Simulation summary

Compound, Space group, Case, Method, Remark, Result
zinc-blende GaAs, F-43m, "S replacing As paired with a Ga-on-As antisite defect, charge +1, spin 1, about Cs symmetry, nucleus: As with 4 Ga at 2.45 to 2.49 Å, 3.94 Å from the atom with the most spin, mean of 2 alike", DD-PBE0 on HSE06 geometries, the ground state is unsure; the isotropic part lacks core polarization, Fermi contact hyperfine constant of ⁷⁵As 17.8 MHz; ⁷⁵As anisotropic HFCC (A∥ − A_iso)/2 11.9 MHz
aqueous cleavage of the Si-H bond of Si(OH)3-H by OH⁻ with N(CH3)4⁺, -, "3 further explicit waters, etchant at 1 mol/L, its parts already together, an alternative to the lowest path found, associative path", r2SCAN-D4/SMD//B3LYP-D4, this method missed its lab check, Gibbs free energy barrier at 25 °C (largest rise from the reactants or any preceding minimum) 56.6 kJ mol⁻¹
amorphous oxide of Ga and Zn in the atomic ratio 5:1, -, "Zn atom (with a share of the trapped electrons; neighbours O at 1.93, 2.03 and 2.07 Å; nearest metal Ga at 2.48 Å; 1.55 Å from the defect) at an O vacancy holding one H (charge -1; as H on metal; the missing O was bonded to 2 Ga and 2 Zn; nearest metals Zn at 1.6 Å, Ga at 1.8 Å, Ga at 2.1 Å, Zn at 2.2 Å and Ga at 3.2 Å)", DFT (r2SCAN), such values missed their lab check; a learned potential made the glass; metals trap two of the electrons, ⁶⁷Zn C_Q -20.5 MHz; electric field gradient asymmetry parameter 0.81
second intermediate in the aqueous cleavage of the Si-O bond of Si(NH2)3-OSiH3 (a cluster model of silicon oxynitride) by F⁻ with NH4⁺, -, "3 further explicit waters, etchant at 1 mol/L, its parts already together, associative path; at this point: adduct", ωB97M-V/SMD//B3LYP-D4, -, Wiberg index of the scissile Si–O bond to the leaving group 0.66; q_IAO(central Si) 1.79 e; q_IAO(leaving O) -1.03 e
wurtzite AlN, P63mc, "Zn on Al's site next to Zn on Al's site, charge +1, spin 3/2, about Cs symmetry, nucleus: Zn with 4 N at 1.93 to 2.17 Å, part of the defect, 2.17 Å from the atom with the most spin, mean of 2 alike", hybrid DFT (HSE06), the isotropic part lacks core polarization, smallest-magnitude principal value of the ⁶⁷Zn hyperfine tensor -33.6 MHz; zinc-67 hyperfine interaction along the principal axis of intermediate coupling strength -35.9 MHz; ⁶⁷Zn HFC tensor eigenvalue of greatest magnitude -40.7 MHz
amorphous oxide of Ga and Zn in the atomic ratio 1:1, -, "Ga atom (neighbours O at 1.84, 1.89 and 1.90 Å; H at 1.55 Å; nearest metal Ga at 2.90 Å; 1.55 Å from the defect) at an O vacancy holding one H (charge +1; as H on metal; the missing O was bonded to 3 Ga; nearest metals Ga at 1.9 Å, Ga at 2.4 Å, Ga at 2.8 Å, Zn at 2.9 Å and Zn at 3.4 Å)", DFT (r2SCAN), such values missed their lab check; a learned potential made the glass, ⁷¹Ga QCC (C_Q) -26.8 MHz; electric field gradient asymmetry parameter 0.58
amorphous oxide of In and Zn in the atomic ratio 1:5, -, "O atom (bonded to 4 Zn at 1.93 to 2.03 Å), defect-free, quenched sample 6", LAK on r2SCAN geometries, such values missed their lab check; a learned potential made the glass, ¹⁷O quadrupole coupling constant (C_Q) 3.12 MHz
amorphous In-Zn oxide (In:Zn = 1:2), -, "O atom (bonded to 2 In and 2 Zn; 3.29 Å from the defect) at an O vacancy holding one H (charge +1; as H on metal; the missing O was bonded to 2 In and 2 Zn; nearest metals Zn at 1.9 Å, In at 2.1 Å, In at 2.2 Å, Zn at 2.7 Å and Zn at 3.4 Å)", DFT (r2SCAN), such values missed their lab check; a learned potential made the glass; includes a lasting rearrangement of the glass, ¹⁷O quadrupole coupling constant (C_Q) 2.28 MHz; electric field gradient asymmetry parameter 0.69
gaseous Zr(NH2)2(NMe2)2, -, name: diamidobis(dimethylamido)zirconium, binary-encounter-Bethe (BEB) theory on G0W0 levels//ωB97X-D3(BJ), not checked against measurements, total electron impact ionisation cross-section at 10 eV 0.957 Å²; total electron impact ionisation cross-section at 12 eV 2.47 Å²; total electron impact ionisation cross-section at 15 eV 5.53 Å²; total electron impact ionisation cross-section at 20 eV 11.9 Å²; total electron impact ionisation cross-section at 30 eV 20.6 Å²; total electron impact ionisation cross-section at 50 eV 27.6 Å²
B diffusion along the Σ3 (111)[1-10] symmetric tilt grain boundary in fcc Ir, -, -, RPBE, the same calculation in r2SCAN missed its lab check, "activation energy Q for diffusion parallel to [1-10], incl. any defect formation 1.67 eV; activation energy Q for diffusion parallel to [11-2], incl. any defect formation 1.67 eV; activation energy difference relative to bulk diffusion, along the easiest direction -0.59 eV; segregation-corrected activation energy difference, Q_gb + E_seg − Q_bulk (easiest direction) -0.57 eV"
a-InGaZnO (In:Ga:Zn = 2:1:1), -, "O atom (bonded to 3 In and 1 Ga at 1.82 to 2.53 Å), defect-free, quenched sample 8", r2SCAN with semicore states, such values missed their lab check; a learned potential made the glass, ¹⁷O quadrupole coupling constant (C_Q) -4.43 MHz
O vacancy near the interface of HfO2/SiO2 on Si(001) (model 2), -, "4.6 Å into the amorphous HfO2 from interface 3, the second interface of SiO2 with HfO2, at a site bonded to 3 Hf", TASK, one site in one model; one charge is only metastable; not converged with the cell's size; the same calculation in HSE06 missed its lab check, thermodynamic charge-state transition energy (+1/0) from the top of the silicon valence band 1.06 eV
rhombohedral Bi2Te3, R-3m, "I on Te's site, on the 3a site with 6 Bi neighbours at a mean 3.27 Å", HSE06 + a hydrogenic model with r2SCAN's band mass, "spin-orbit coupling matters here, and is left out; this method missed its lab check", donor level (0/+) above E_v 0.86 eV; donor level (0/+) below E_c 0.00 eV
HfSiO4 (amorphous), -, "reaction Si-O + NH3 → Si-NH2 + H-O of one molecule with one Si-O bond, at one 1.59 Å bond picked for a low product, with the attacked Si bonded to 4 O, and the leaving O to 1 Si and 1 Hf at an angle of 103° to the bond, before the molecule comes", r2SCAN+rVV10, a learned potential made the glass, Bader charge on the attacked Si atom 3.23 e; net Bader charge on the departing O -1.45 e
six-coordinate site of α-AlF3(01-12), -, "ligand transfer F* + BBr3 → Br* + BFBr2, which hands Br to a top Al atom (originally bonded to 6 F), 1.92 nm² cell", rev-vdW-DF2//r2SCAN+rVV10, not checked against measurements, energy of the deepest minimum found relative to the separated reactants -1.20 eV; ΔE from the most strongly bound state found to the isolated products 0.94 eV
reaction Ru(dmbd)(CO)3* → Ru(CH3C(CH)C(CH2)CH3)(CO)3* + H* on Ru(10-15) precovered with 1.2 dmbd per nm², -, "1.69 nm² cell, dmbd: 2,3-dimethylbutadiene", harmonic transition-state theory on optB88-vdW//rev-vdW-DF2, "the same calculation in rev-vdW-DF2 missed its lab check on clean surfaces' barriers; an adsorbed state may be short-lived; may be too fast, as any rise to the separated fragments isn't counted", log10 of the forward rate constant in s⁻¹ at 200 °C 3.9; log10 of the forward rate constant in s⁻¹ at 300 °C 5.2; log10 of the forward rate constant in s⁻¹ at 400 °C 6.1
near-interfacial N_i defect in a SiO2/Si3N4 stack, -, "1.3 Å into the amorphous Si3N4 from interface 1, bonded to 1 N + 1 Si at charge +1, bonded to 1 N + 2 Si at charge -1", hybrid DFT (HSE06), one site in one model; the glass itself may hold the carrier; this method missed its lab check, "Franck–Condon (vertical) transition level from charge +1 to 0, above E_v of a-Si3N4 2.08 eV; reorganization energy in the final charge state, q = +1 → 0 1.38 eV; Franck–Condon (vertical) transition level from charge 0 to +1, above E_v of a-Si3N4 -0.27 eV; reorganization energy in the final charge state, q = 0 → +1 0.97 eV; offset ΔQ of the potential energy minima in the configuration coordinate diagram, +1/0 1.9 amu^½ Å"
wurtzite GaN, P63mc, "Mg on Ga's site next to S on N's site, charge 0, atom: Mg with 3 N at 1.99 Å and 1 S at 2.36 Å, part of the defect", r2SCAN ΔSCF, "such values missed their lab check, which had only other elements; the frozen core may make Mg's shifts 10 to 20% too large", Mg 2p BE shift referenced to the magnesium-on-gallium defect with charge -1 0.66 eV; Mg 2p initial-state CLS vs. Mg_Ga (q = -1) 0.72 eV; core-hole screening contribution to the Mg 2p binding-energy shift with respect to substitutional Mg_Ga with charge -1 -0.06 eV
the reaction Al(CH3)2Cl* + CuCl* → Al(CH3)2Cl2* + Cu* on Al/Cu-terminated θ-CuAl2(101), -, -, optB88-vdW//rev-vdW-DF2, this method puts whole depositions too far uphill, ΔE_rxn (species adsorbed separately) 0.15 eV
wurtzite InN, P63mc, Si on N's site, hybrid DFT (HSE06), this method missed its lab check, maximum stable charge state 4 e; lower end of the stable charge-state range 0.00 e
the aqueous cleavage of the Si-O bond of SiF3-OSn(OH)3 (a cluster model of a silicate of Sn) by HF with H3O⁺, -, "3 further explicit waters, etchant at 1 mol/L, its parts already together, associative path", PBE0-D3(BJ)/SMD//B3LYP-D4, "this method missed its lab check; the change with temperature is unreliable; the metal has fewer neighbors than in many solids, so may react far more easily than its film; the metal may hold too few waters; forms with a further bridge, which can be much lower, were left out", log10 of the per-bond transition state theory rate in s⁻¹ at 80 °C with 1 M preformed etchant complex 8.2
"dissociation of adsorbed SiHCl3 into adsorbed SiHCl2 and Cl on Mo-covered, Si-terminated tetragonal MoSi2(112) (19.4 Mo nm⁻²)", -, 1.24 nm² cell, harmonic transition-state theory on r2SCAN+rVV10//rev-vdW-DF2, the same calculation in rev-vdW-DF2 missed its lab check on clean surfaces' barriers; no saddle was found on the path; further bonds break past the saddle, log10 of the fraction of gas-phase collisions with the surface that lead to reaction at 300 °C 0.0
bare Rh(111), -, "band of the bend of CH bonded to two C and Rh (mixed with the C-C stretch of CH bonded to two C and Rh; the highest in wavenumber of 6 such; 2 modes per cell) at the reacting site before the step C5H5* + H* → CpH (earlier: CpH dissociates at a bond to H), 1.0 nm² cell", r2SCAN+rVV10, such values missed their lab check in r2SCAN+rVV10, lowest harmonic frequency in the band 1362 cm-1; position of the band's highest-lying mode in the harmonic approximation 1386 cm-1
the reaction CH2NC(CH3)NCH* → CHNC(CH3)NCH* + H* on Al/Ru-terminated RuAl(110), -, -, r2SCAN+rVV10//rev-vdW-DF2, not checked against measurements; the slab's lower magnetic state isn't used, ΔE_rxn (species adsorbed separately) -0.45 eV